DFT results

At the PBEsol+DMFT level, Fe_Mn (site 2 of 4) in Mn₄PAs₃ (space group Pm, #6) (1/16 substitution) shows a maximum dynamically screened moment of a d shell in the paramagnetic state of 1.550 μ_B and a max. d-shell μ_inst of 2.366 μ_B.